DFT results

formula; space group; system; method; remark; result
Sr2Ti2O5; P4/mmm; (101) surface, ending in half a plane of Sr over TiO; r²SCAN; -; work function 2.53 eV
Cu2HfSe3; C2/m; As on Se's site, site 4i at 0.25 0 0.22, in the growth that favours it most; r²SCAN with HSE06 band edges; -; defect formation enthalpy with the Fermi energy at midgap 0.66 eV
SrTe2F10; C2/c, #15; point defect F_i; r²SCAN+rVV10 with HSE06 band edges; -; "(0/-1) acceptor level above the valence band 3.04 eV; (0/-1) acceptor level below the conduction band 3.51 eV"
Ba6BiSe4; Cmcm; (130) surface, ending in half a plane of BaBi over Ba; r²SCAN+rVV10; -; surface energy γ 0.45 J m-2
HfZrO4; Pc, #7; La_Hf-W_Hf associate, atomically ordered alloy; HSE; shallow levels aren't counted; upper limit of the stable charge-state range 2 e
AgCuIn2S4; I-42m; Ho on Ag's site, in the growth that favours it most; r²SCAN with HSE06 band edges; further charges may be stable; "formation energy (charge +2, Fermi level at VBM) 0.46 eV; formation energy (charge +1, Fermi level at VBM) 1.48 eV; formation energy (charge 0, Fermi level at VBM) 2.55 eV"
AgBS2; R3c, #161; point defect V_S, 18b site (0.04, 0.25, 0.64); r²SCAN with HSE06 band edges; -; "unpaired-spin count for q = +2 0.00; unpaired-spin count for q = 0 0.00; unpaired-spin count for q = -1 1; unpaired-spin count for q = -2 0.00"
(100)-oriented V3MoS8 surface; Cm, #8; terminated by 2 S, with 2 V beneath and, on the other side, terminated by 2 S, with VMo beneath; r²SCAN+rVV10; -; "average surface energy 0.20 J m-2; energy per unit area to cleave the crystal 25.0 meV/Å^2; mean direction-averaged surface stress (tensile positive) 0.1 N/m"